Calculated properties

| Compound | Symmetry | System | Theory | Mean electron effective mass [electron masses] |
|---|---|---|---|---|
| cubic perovskite calcium hafnate | - | - | DFT-PBE | 0.52 |
| orthorhombic ordered AlP0.75As0.25 | Amm2 | - | DFT-PBE | 0.31 |
| trigonal Ga3InSSe3 | P3m1 | +1% (0001) biaxial strain | DFT-PBEsol | 0.10 |
| AlTaO4 | Cmc21 | +6.75% shear strain between [001] and [010] | DFT-PBEsol | 2.09 |